First-principles data

crystal	theory	remark	result
I41/amd HfSiO4 (101) with a P-4m2 AlInP2 (112) [zincblende (110)] overlayer	r2SCAN+rVV10	-	W_sep 0.830 J/m²; minimum interfacial distance 1.86 Å; interface dipole 1.21 eV
Fm-3m TiN(100) on Fm-3m SrS(100), fit 2	r2SCAN+rVV10	this method failed a lab check: work of separation	W_sep 0.601 J/m²